Computed values

With r²SCAN ΔSCF on r²SCAN+rVV10 geometries, we obtain for a C atom (in C3H10NSi; bonded to 3 H and Si; one of 3 alike) of reacted SiMe3(NHSiMe3) (split into C3H10NSi (on Hf) and C3H9Si (on O)) on bare monoclinic HfO2(001) (coverage 0.95 per nm²) (remark: its lab check passed, but had no case like this; the surface is metastable, as it has a lower form; other products may be lower) a C 1s BE (vs. E_vac of the adsorbate-free surface, one-point calibration to experiment) of 289.08 eV. With HSE06 ΔSCF on r²SCAN+rVV10 geometries, we obtain for a C atom (in a molecule with no bond to the surface; bonded to 3 H and N; one of 4 alike) of intact adsorbed Hf(NEtMe)4 on hydroxylated α-Al2O3(0001), with 15.3 bridging OH per nm² (coverage 0.73 per nm²) (remark: its lab check passed, but had no case like this) a C 1s BE (vs. E_vac of the adsorbate-free surface, one-point calibration to experiment) of 290.01 eV.